DFT results

## orthorhombic GeS (Pnma, No. 62)
the study of doping limits (r2SCAN+rVV10, against HSE06's band edges) results
EC − EF at the n-type doping limit: 0.38 eV

## KVO2(OH)2 (P21)
r2SCAN results
total magnetic moment per atom: 0.00 μB per atom

## Al2 Cs1 Cu1 Zn12 (P-62m, No. 189)
r2SCAN+rVV10 results
⟨γ⟩_Wulff: 0.60 J m-2
Wulff area ratio A_{hkl}/A_total for the dominant form: 48 %
Wulff shape flatness: 2.02
elongation of the Wulff polyhedron: 1
sphericity of the equilibrium crystal shape: 0.83
formation energy ΔEf for a 5 nm crystallite: 0.072 eV atom⁻¹

## Co3 Ge1 Si5 (P3m1, No. 156)
r2SCAN results
compression modulus: 187 GPa

## Al5 Fe3 Ni2 (R-3m, No. 166)
r2SCAN results
total magnetic moment per atom: 0.00 μB per atom

## Co2 Ir3 (C2/m, No. 12), (21-1) facet
r2SCAN results
work function: 5.24 eV

## As1 Ba6 Mo5 O24 (P-1, No. 2), (001) facet, on: anion
r2SCAN+U results
anion-site hydrogen adsorption energy ΔE_ads: -2.61 eV

## Li3 Ni2 (R-3m, No. 166), (0001) facet
PBEsol results
work function: 2.80 eV

## Ir1 O4 Sr1 (I41/a, No. 88)
r2SCAN results
mean atomic volume: 14.9 Å^3/atom

## Al2 Ge1 Ni1 O6 (R3, No. 146), (11-26) facet
r2SCAN+U results
surface energy per unit area: 1.81 J m-2

## Co1 Pt2 (R-3m, No. 166)
r2SCAN results
mean atomic volume: 14.2 Å^3/atom

## In2 Ni12 Ta1 Te2 (I4mm, No. 107)
r2SCAN results
ΔHf: -0.17 eV atom⁻¹

## Al2 Cu3 La1 (Cmmm, No. 65), (110) facet
r2SCAN results
surface energy per unit area: 1.31 J m-2

## B4 Si1 W4 (Immm, No. 71), H interstitial (H_i)
r2SCAN results
H-induced change in net cell magnetic moment (one atom added): 0.00 μ_B

## Cu16 Gd7 Hf1 O32 (P1, No. 1)
r2SCAN+U results
compression modulus: 175 GPa

## As3 Ho2 O12 Tl1 (I41/a, No. 88)
r2SCAN+rVV10 results
mean atomic volume: 11.4 Å^3/atom